A Zn atom (with a share of the trapped electrons; neighbours O at 2.01, 2.01 and 2.22 Å; nearest metal Ga at 2.48 Å; 3.75 Å from the defect) at interstitial H (charge -1; as a hydroxyl; nearest metals Ga at 2.4 Å, Ga at 2.5 Å, Zn at 2.8 Å, Ga at 2.9 Å and Ga at 3.1 Å) in amorphous InGaZnO4 was studied in r²SCAN ΔSCF (remark: not checked against measurements; a learned potential made the glass; metals trap two of the electrons, and in HSE06 such forms are almost never as stable as charge +1; without the cell's charged background, about 0.2 eV higher per unit of positive charge), where its ΔBE(Zn 2p) relative to the Zn mean in the defect-free film equals 0.07 eV.
the reaction CH2C* → CH2* + C* on Si-terminated hexagonal MoSi2(10-11) was studied in harmonic transition-state theory on r²SCAN+rVV10//rev-vdW-DF2 (remark: the same calculation in rev-vdW-DF2 missed its lab check on barriers; no saddle was found on the path), where its log10 of the forward rate constant in s⁻¹ at 200 °C equals -3.2, its log10 of the forward rate constant in s⁻¹ at 300 °C equals -0.2, its log10 of the forward rate constant in s⁻¹ at 400 °C equals 1.9 and its log10 of the reverse reaction rate per site in s⁻¹ at unit coverages and 300 °C equals -1.8.
Within RPBE, C substituting for Si at the coincidence interface of Si-terminated NiSi2(111) with Ti-terminated TiN(111) (areal solute density 1/0.88 nm⁻², commensurate 7:12 surface cells, θ = 10.9°, ε(TiN) = -2.8%, -2.8%) (remark: not checked against measurements; an idealized interface, with no sites tried inside the TiN) is found to have a segregation energy at the most stable site, relative to a substitutional site in bulk NiSi2 (negative = favorable segregation) of -1.98 eV.
Within RPBE//rev-vdW-DF2, MoH2Cp adsorbed on Si-terminated Mo3Si(110) (remark: the same calculation in rev-vdW-DF2 missed its lab check) is found to have an energy of formation from Mo(s), CH4(g) and H2(g) of 5.49 eV.
Within DFT-LDA, a parallel bilayer of ZrS2 on GaSe sliding from AbbA BcA to AbbA CaB stacking (sites lettered from the bottom, anions in capitals, strained to a common lattice) (remark: not checked against measurements; the LDA lacks long-range dispersion) is found to have an interlayer binding energy (in AbbA BcA stacking) of 11.03 meV/Å².
the reaction Si3H8* → SiH3SiH2* + SiH3* on Si-terminated C54-TiSi2(111) precovered with 10.3 Cl per nm² (A = 1.36 nm²) was studied in harmonic transition-state theory on rev-vdW-DF2 (remark: this method missed its lab check on clean surfaces' barriers; the layer has a lower arrangement that the search missed; the saddle has no imaginary mode on a rigid slab; the surface itself rearranges; counts from the reactant's rearranged layer; the top may be too high, as its layer is in a higher form than the reactant's; may include a further rebuilding of the surface), where its log10 of the probability of reaction per impinging gas molecule at 300 °C, provided the layer does not block it equals -22.9.
CH2CC* → CHCC* + H* on Ni/Si-terminated NiSi(111) was studied in rev-vdW-DF2, where its transition-state C–H bond length for the bond being broken equals 1.84 Å, its ν_imag of the transition state (magnitude, slab frozen) equals 798 cm-1, its net Bader charge of the adsorbate at the transition state equals -2.85 e and its ΔZPE‡ (forward) equals -0.15 eV.
gaseous Si(vinyl)Cl3 (name: trichloro(vinyl)silane) was studied in ωB97M-V without VV10//ωB97X-D3(BJ) (remark: not checked against measurements), where its mean static electronic polarisability equals 13.2 Å³.
Within r²SCAN, Rh_Ta in a-TaB2 (arithmetic mean over sites) (remark: not checked against measurements; a learned potential made the glass) is found to have an E_sub (vs. bulk Rh and bulk Ta) of 1.11 eV.
the gas-phase dissociative ionization e⁻ + PtMe(cod) → PtMe + cod⁺ + 2 e⁻ (cod: 1,5-cyclooctadiene) was studied in r²SCAN-D4//ωB97X-D3(BJ) (remark: not checked against measurements), where its 0 K thermochemical limit for the reaction equals 10.82 eV.
Within ωB97M-V//ωB97X-D3(BJ), the NiH⁺ + I + 2e⁻ channel in electron ionization of gaseous NiHI (remark: not checked against measurements) is found to have a 0 K thermochemical limit for the reaction of 10.69 eV.
The band of the Hf-Cl stretch of Cl bonded to Hf (the lower in wavenumber of 2 such; 2 modes per cell) at the reacting site after the step HfCl4 → HfCl3* + Cl* on bare GaAs(110) (simulation cell of 1.4 nm²) was studied in rev-vdW-DF2 (remark: the product may have lower forms), where its intensity-weighted harmonic frequency ΣI_iω_i/ΣI_i equals 355 cm-1.
Within r²SCAN ΔSCF on r²SCAN+rVV10 geometries, a surface Hf atom (bonded to 6 O, and to O of the adsorbate; 2.0 Å below the adsorbate-free surface's top heavy atom) beside reacted SiMe3(OMe) (split into C3H9Si (on O) and CH3O (on Hf)) on hydroxylated monoclinic HfO2(-111) surface (2.3 terminal OH/nm², 2.3 bridging OH/nm²) (0.76 nm⁻² coverage) (remark: its lab check passed, but had no case like this; its calibration, in a metal, may not carry over; other products may be lower; less sure for a transition metal in a compound) is found to have a Hf 4f7/2 core-level binding energy (CLBE, from the surface's pre-adsorption vacuum level, aligned to one measured peak) of 21.17 eV.
Hf(NEtMe)4 adsorbed on bare monoclinic ZrO2(-111) (coverage 0.75 per nm², intact) was studied in r²SCAN+rVV10 (remark: not checked against measurements), where its adsorption energy (negative if bound) equals -3.62 eV.
Within GGA-PBEsol, the band of the O-H stretch of weakly hydrogen-bonded OH bonded to two Al (the higher in wavenumber of 2 such; one mode per cell) at the reacting site after the step O-H* + SiMe2(NMe2)2 → O-SiMe2(NMe2)* + HNMe2 on hydroxyl-terminated α-Al2O3(0001) (15.3 μ-OH/nm²) (simulation cell of 1.4 nm²) (remark: not checked against measurements; the product may have lower forms) is found to have an integrated IR absorption intensity per cell, polarised along the surface normal of 42 km/mol.
an AbA CaC AbA-stacked WS2/MoS2/WS2 heterotrilayer (site order bottom to top, uppercase = anion, coherently strained layers) was studied in rev-vdW-DF2 with spin-orbit coupling (remark: not checked against measurements), where its valence-band maximum (VBM) at Γ vs. vacuum above the slab equals -5.529 eV, its wavefunction weight on layer 1 from the bottom at the valence band edge Ev equals 25 %, its wavefunction weight on layer 2 from the bottom at the valence band edge Ev equals 49 %, its wavefunction weight on layer 3 from the bottom at the valence band edge Ev equals 25 %, its E_CBM(0.53 Γ→K) − E_vac (top side) equals -4.473 eV and its fraction of the CBM probability density in layer 1 from the bottom equals 15 %.
the gas-phase dissociative electron attachment e⁻ + Hguan → (CH3)2CHNHC(N(CH3)2)NC(CH3)2 + H⁻ (parent molecule: N,N'-diisopropyl-N'',N''-dimethylguanidine) was studied in PBE0-D3(BJ)//ωB97X-D3(BJ) (remark: not checked against measurements), where its 0 K thermochemical limit for the reaction equals 2.94 eV.
The reaction [C5H14NSi]* + Ru(EtCp)2 → EtCp* + [C5H14NSi]Ru(EtCp)* (Ru(EtCp)2 = bis(ethylcyclopentadienyl)ruthenium) at a full inhibitor layer of (dimethylamino)trimethylsilane (bound by SiMe3(NMe2) → SiC5H14N* + ½ H2; 2.0 per nm²) on Co(0001) (clean surface) (supercell area of 1.47 nm²) was studied in r²SCAN+rVV10 (remark: not checked against measurements; a structure isn't fully relaxed; from a constrained structure, not a true saddle), where its saddle-point energy relative to the isolated reactants equals 2.33 eV and its activation energy from the adsorbed state equals 3.22 eV.
Within LAK on r²SCAN geometries, an O atom (bonded to 1 In and 2 Ga; 3.46 Å from the defect) at an O vacancy holding one H (charge -1; as H on metal; the missing O was bonded to 3 In and 1 Ga; nearest metals Ga at 1.7 Å, In at 1.8 Å, In at 2.5 Å, Ga at 3.6 Å and Ga at 3.7 Å) in amorphous InGaO_x (In/Ga = 1/1) (remark: such values missed their lab check; a learned potential made the glass; metals trap two of the electrons, and in HSE06 such forms are almost never as stable as charge +1) is found to have a C_Q (e²qQ/h) of ¹⁷O of 4.45 MHz.
Within HSE, V2H (#141) (after r2SCAN structural relaxation) is found to have a ⟨vF⟩ of 4.96 ×10⁵ m/s.
Within r²SCAN+rVV10, an inhibitor layer of hexafluoroacetylacetone (enol) (bound by Hhfac → C5HO2F6* + ½ H2) on Mo(110) (clean surface) (surface cell area 1.54 nm², 0.7 molecules nm⁻²) is found to have a mean O–Mo bond distance between adsorbate and surface of 2.14 Å, a mean C–Mo bond distance between adsorbate and surface of 2.34 Å, a mean F–Mo bond distance between adsorbate and surface of 2.44 Å, an average Bader charge on each molecule's largest adsorbed fragment of -2.11 e and a difference in cell dipole moment, inhibited minus uninhibited surface (positive if its positive end points outward) of -0.15 e Å.
A substrate-free layer, 1.71 nm thick, parallel to the (0001) plane of Ru (#194) (thickness: 8 atomic layers, top-side adsorbate: ordered N at 7.9 atoms/nm², temperature: 300 K, transport direction: [11-20]) was studied in PBEsol on rescaled r²SCAN geometries (remark: not checked against measurements), where its ballistic-limit G/W (chemical potential shift Δμ = -0.2 eV) equals 26.2 G₀/nm, its ballistic-limit G/W (chemical potential shift Δμ = -0.1 eV) equals 26.2 G₀/nm, its ballistic-limit G/W (chemical potential shift Δμ = +0.1 eV) equals 27.2 G₀/nm and its ballistic-limit G/W (chemical potential shift Δμ = +0.2 eV) equals 29.4 G₀/nm.
C_i in beta-Si3N4 (charge +4, Cs symmetry, local vibrational mode: the highest of 2, mainly a stretch of N-C) was studied in RPBE at r²SCAN's lattice, where its harmonic frequency ω equals 1410 cm-1.
Within RPBE-D3//r²SCAN+rVV10, 1,3-dimethylimidazol-2-ylidene adsorbed on Si(100)-(2×1), with one Cl on each dimer atom (intact molecule, surface coverage 0.85 nm^-2) (remark: not checked against measurements; a bond of the surface opens) is found to have an adsorption energy (negative if bound) of -0.65 eV.
Within r²SCAN, O_i in cubic Y2O3 (most stable configuration of each charge state) (remark: the supercell may bias an open shell's anisotropy; not checked against measurements) is found to have a lowest (most negative or least positive) strain derivative of the formation energy among defect orientations, (001) biaxial tension, charge state +1, Fermi level at the valence band maximum of -98 meV/%, a maximum dE_f/dε over defect orientations for biaxial tensile strain in the (001) plane, q = +1, EF at the VBM of -42 meV/%, a minimum ∂E_form/∂ε over orientations, uniaxial tension along [110] with lateral relaxation, charge state +1, Fermi level at Ev of -75 meV/% and a max ∂E_form/∂ε for [110] uniaxial stress, tension positive, maximum taken over orientations, charge state q = +1, εF = VBM of -2 meV/%.
atomic H adsorbed on Si0.5Ge0.5(100), with OH on each dimer's Si and H on its Ge, on alternate sides of the row (adsorbate density 0.82 nm^-2) was studied in RPBE-D3//r²SCAN+rVV10 (remark: not checked against measurements; one random arrangement of the alloy; a bond of the surface opens), where its adsorption energy (negative if bound) equals -1.52 eV and its adsorption energy referenced to half a gas-phase H2 molecule equals 0.77 eV.
a 180° ferroelectric domain wall lying in the (11-20) plane of wurtzite Al0.833Sc0.083B0.083N ((11-20) armchair IDB, one 240-site random-alloy cell) was studied in PBEsol on r²SCAN+rVV10 geometries (remark: not checked against measurements), where its domain-wall energy equals 245 mJ/m² and its average domain wall migration barrier per unit area for a one-step advance of a flat wall equals 210 mJ/m².
Within ωB97M-V/SMD//B3LYP-D4, SiO2 etching in water (cluster Si(OSiH3)3-OH, Si-O bond broken by 2 HF) (reactants plus 3 explicit H2O, preformed etchant complex conc. 1 M, associative mechanism) (remark: this method missed its lab check) is found to have a ΔEel(separated reactants → reactant complex) of -33.6 kJ/mol, an electronic energy of the first transition state (Si-F bond formation) relative to the separated reactants of -15.4 kJ/mol, an electronic energy of formation of the first intermediate (adduct) from the isolated reactants of -28.3 kJ/mol, an electronic energy of the transition state involving 2 hydrogen transfers (TS2) referenced to the infinitely separated reactants of -15.6 kJ/mol, a ΔE_elec of INT2 (adduct) vs. separated reactants of -48.4 kJ/mol and an electronic energy of the third transition state (Si–O bond breaking) with respect to the separated reactants of -36.9 kJ/mol.
The initial uptake of methoxo(methyl)bis(methylcyclopentadienyl)hafnium after the inhibitor trimethoxy(propyl)silane (100 Pa; a layer with a one-molecule gap in each cell wherever it stays) on bare Cu(111) versus amorphous HfO2 with 6.7 OH per nm² (precursor at 10 Pa) was studied in transition-state theory on r²SCAN+rVV10 (no better than guessing on published processes) (remark: this method missed its lab check on sticking probabilities; first steps on ideal surfaces, not a film's selectivity; one patch of a glass that a learned potential made; the limits are for a further step that takes 1 s or no time; this approach missed its lab check on selectivity), where its lower limit of the common logarithm of the Cu(111)-to-HfO2 uptake-rate ratio at 150 °C equals 11.0 and its upper limit of log10 of the uptake rate on Cu(111) over that on HfO2 at 150 °C equals 16.2.
Within RPBE//rev-vdW-DF2, dissociation of adsorbed N(CH3)2 into CH3NCH2* and H* on Al-terminated Al3Ti(110) (remark: not checked against measurements) is found to have a reaction energy for separately adsorbed reactants and products of 1.16 eV.
a tetragonal P4mm PbTiO3(001) ferroelectric capacitor with Pt(001) electrodes under short-circuit boundary conditions (17 cation planes thick, ending in PbO, fcc Pt strained to fit the film, abrupt single-domain model, with Ca in place of all the outermost cations at its top interface, polarized away from the top interface, planes counted from the interface that the polarization points away from) was studied in r²SCAN+rVV10 (remark: not checked against measurements), where its out-of-plane polar cation–anion displacement in cation layer 7 equals 0.41 Å, its out-of-plane polar cation–anion displacement in cation layer 8 equals 0.31 Å, its out-of-plane polar cation–anion displacement in cation layer 9 equals 0.41 Å, its out-of-plane polar cation–anion displacement in cation layer 10 equals 0.31 Å, its out-of-plane polar cation–anion displacement in cation layer 11 equals 0.41 Å and its out-of-plane polar cation–anion displacement in cation layer 12 equals 0.31 Å.
Within r²SCAN, an O atom (bonded to 2 In and 2 Zn; 2.76 Å from the defect) at an O vacancy holding one H (charge +1; as H on metal; the missing O was bonded to 1 In and 3 Zn; nearest metals Zn at 1.9 Å, In at 1.9 Å, Zn at 2.1 Å, Zn at 2.6 Å and Zn at 3.3 Å) in amorphous InZnO_x (In/Zn = 1/1) (remark: not checked against measurements; a learned potential made the glass; without the cell's charged background, about 0.2 eV higher per unit of positive charge; with the core hole its sign may differ) is found to have an initial-state O 1s core-level shift (CLS) from the mean O binding energy in the defect-free film of 0.59 eV and a change in the atom's initial-state O 1s binding energy on introducing the defect of 0.35 eV.